Simulation summary

DFT-r2SCAN predicts that InCu2Tb2 (P4/mbm) has a real part of the dielectric function at 633 nm of -2.1 and an optical dielectric constant (imaginary part, 633 nm) of 15.
DFT-r2SCAN predicts that Hf2Si (P-62m) has a real part of the dielectric function at 633 nm of 0.22 and an optical dielectric constant (imaginary part, 633 nm) of 29.